Computed values

At the PBE0-D3(BJ)//ωB97X-D3(BJ) level, electron-impact ion-pair formation from gas-phase AlCl(NiPr2) giving Al(NiPr2)⁺ and Cl⁻ (remark: not checked against measurements) shows a thermochemical threshold energy at 0 K of 7.14 eV.
At the RPBE on rescaled r²SCAN geometries level, a self-supporting film (orientation (0001), thickness 0.43 nm) of hexagonal Ru (#194) ([1-100] transport, 2 ML slab, 300 K) (remark: not checked against measurements) shows a ballistic conductance per width (Fermi level shifted by -0.2 eV) of 9.47 G₀/nm, a ballistic conductance per width (Fermi level shifted by -0.1 eV) of 9.66 G₀/nm, a ballistic conductance per width (Fermi level shifted by +0.1 eV) of 9.34 G₀/nm and a ballistic conductance per width (Fermi level shifted by +0.2 eV) of 11.9 G₀/nm.
According to HISS, a ruthenium-for-gallium substitution (Ru(Ga)) in hexagonal GaN (net magnetization 1 μB (q = 0), 2 μB (q = -1), metastable geometry for q = -1) (remark: a lower electronic state was found; this method missed its lab check) has a transition level above valence band (0/-1) of 3.24 eV and a transition level below conduction band (0/-1) of 0.82 eV.
According to PBE0-D3(BJ)//ωB97X-D3(BJ), the reactant complex of the gas-phase oxidative addition Ir(C2H4)Cp + H2O → IrH(C2H4)Cp(OH) (2S+1 = 1) (remark: not checked against measurements) has an enthalpy at 298 K relative to the separated reactants of -58.4 kJ/mol.
According to PBE0-D3(BJ), gaseous InMe2(NMe2) has a In-C distance (centre to ligand) of 2.149 Å, a In-N distance (centre to ligand) of 2.035 Å, an intrinsic atomic orbital charge on the central In of 0.97 e and a Bader charge on the central In of 1.32 e.
According to CCSD(T)//ωB97X-D3(BJ), gaseous InH2(OH2) (name: aquadihydridoindium) (remark: not checked against measurements) has a vertical ionization energy of 6.93 eV, an adiabatic ionization energy of 5.78 eV, a vertical electron affinity of 0.51 eV, an adiabatic electron affinity (the anion is in loosely held pieces) of 1.57 eV and an anion vertical detachment energy (the anion is in loosely held pieces) of 2.27 eV.
According to HSE06-D3(BJ)//r²SCAN+rVV10, Si2Cl6 adsorbed on a full inhibitor layer of (dimethylamino)trimethylsilane (bound by SiMe3(NMe2) + H* → SiC3H9* + C2H7N; 2.8 per nm²), less one molecule per cell, on amorphous SiO2 film surface with an areal OH density of 4.1/nm² (cell footprint 1.45 nm²) (remark: not checked against measurements; one patch of a glass that a learned potential made; the slab has a lower form) has a molecular adsorption energy (negative if bound) of -0.69 eV.
At the HSE06 hybrid DFT level, hydrogen interstitial defect in amorphous In-Ga-Zn oxide of metal composition In:Ga:Zn = 5:1:6 (site-averaged (3 sites), 2 In around each site) (remark: a learned potential made the glass; probably too shallow; leaves out levels buried in the valence band) shows a filled Kohn-Sham level of H relative to the conduction band minimum (charge -1) of -1.70 eV.
According to harmonic transition-state theory on rev-vdW-DF2, CH2OH* → CH2* + OH* on Mo(321) (remark: this method missed its lab check on barriers) has a log10 of the forward rate constant in s⁻¹ (200 °C) of 10.5, a log10 of the forward rate constant in s⁻¹ (300 °C) of 10.9, a log10 of the forward rate constant in s⁻¹ (400 °C) of 11.2 and a log10 of the backward rate constant in s⁻¹ (300 °C, per site at unit coverages) of -5.7.
At the ωB97M-V/SMD//B3LYP-D4 level, H3PO4 + Si(OH)(NHSiH3)3 → SiH3(NH2) + Si(OH)(NHSiH3)2(OP(O)(OH)2) in aqueous solution (1 M in pure H2O, no dissociation, no explicit solvent waters) (remark: checked against only a few measurements) shows a Gibbs energy of reaction at 25 °C of -39.9 kJ/mol and an electronic energy of reaction of -42.2 kJ/mol.
At the PBE0-D3(BJ)/SMD//B3LYP-D4 level, HF2⁻ attack with Si–N bond breaking at the Si(NH2)2-NH site of a Si(NH2)2NH(SiH2NH)2 ring cluster representing silicon nitride in aqueous medium (microsolvated by 3 extra waters, 1 mol/L etchant, associative route) (remark: this method missed its lab check) shows a Gibbs energy of the product complex relative to the separated reactants (25 °C) of -50.2 kJ/mol.
At the RPBE//rev-vdW-DF2 level, the reaction of adsorbed cyclo[CCCH2CH2CCCH2CH] with adsorbed O to adsorbed cyclo[CCCH2CHCCCHCH2] and OH on Rh(211) (remark: not checked against measurements) shows a reaction energy (each species adsorbed separately) of -0.08 eV.
According to r²SCAN-D4/SMD//B3LYP-D4, neutral Si–N hydrolysis of Si(NH2)2F-NHSiH3 (Si3N4 cluster model) in water (1 further explicit water, in pure water, associative path) (remark: this method missed its lab check; the change with temperature is unreliable; ωB97M-V's Si-N barriers are far below those from measured etch rates) has a log10 of the Eyring rate per bond in s⁻¹ (80 °C, in pure water) of 3.3 and a log10 of the Eyring rate per bond in s⁻¹ (160 °C, in pure water) of 3.5.
According to r2SCAN meta-GGA, the 17 O atoms (those within 4 Å of the defect) at an O vacancy holding one H (charge -1; as H on metal; the missing O was bonded to 2 Ga and 1 Zn; nearest metals Ga at 1.2 Å, Ga at 1.8 Å, Zn at 2.5 Å, Ga at 3.3 Å and Ga at 3.3 Å) in amorphous oxide of Ga and Zn in the atomic ratio 5:1 (remark: not checked against measurements; a learned potential made the glass; metals trap two of the electrons, and in HSE06 such forms are almost never as stable as charge +1; without the cell's charged background, about 0.2 eV higher per unit of positive charge) has a mean initial-state O 1s binding-energy shift (relative to the same atoms without the defect) of -0.20 eV.
According to r2SCAN meta-GGA, S at the coincidence boundary between Rh (111) and Ti (0001) (lowest-energy interstitial configuration, solute areal density 1/(1.00 nm²), 16-to-13 surface-cell match at 13.9° rotation, Ti strained 1.6% and 1.6% to fit) (remark: not checked against measurements; an idealized interface, with no sites tried inside the Ti; a lower, rearranged form isn't counted) has a segregation energy from a substitutional site in bulk Rh (negative if bound) of -1.17 eV.
According to transition-state theory on optB88-vdW//r²SCAN+rVV10, the reaction AlMe3 → C3H8Al* + H* (by C-H scission; AlMe3 = trimethylaluminium) at a full inhibitor layer of acetic acid (bound by AcOH → C2H3O2* + ½ H2; 6.7 per nm²), less one molecule per cell, on Cu (111), bare (A = 1.48 nm², P = 10 Pa) (remark: not checked against measurements; the inhibitors move aside, over an unknown barrier; with estimated vibrations) has a log10 of the rate constant of the reaction from the adsorbed state in s⁻¹ (250 °C) of -2.1.